Simulation summary

K₂CaMnV₂O₈ [P3̄m1, no. 164]; r2SCAN; calculated electronic band gap: 2.32 eV
Ag₄Fe₂Sn₂Se₇S [Pm, no. 6], external pressure of 4 GPa; PBEsol; calculated electronic band gap: 0.00 eV
Rb2SnClBr5 [I4mm]; PBEsol; calculated electronic band gap: 1.23 eV
alpha-Ta₂C, biaxially strained by -4.5% in the (101̄0) plane, cell otherwise fixed; LDA; calculated electronic band gap: 0.00 eV; vs measured: unstrained Ta2C (P-3m1): band gap = 0 eV (a metal, no gap)
Sr₃WO₆ [Fm3̄m, no. 225]; HSE06@PBE; calculated electronic band gap: 4.57 eV
In₄GaSb₅ [R3̄m, no. 166]; PBEsol; calculated electronic band gap: 0.00 eV; vs measured: Ga0.2In0.8Sb (alloy, F-43m): band gap = 0.23 eV (polycrystal, 300 K, electrical and optical)
TaRuCoGa [F4̄3m, no. 216], (111)-plane biaxial strain: +2%; HISS; calculated electronic band gap: 0.00 eV
Sr₂TeSe₂ [I4/mmm, no. 139]; HSE06; calculated electronic band gap: 1.44 eV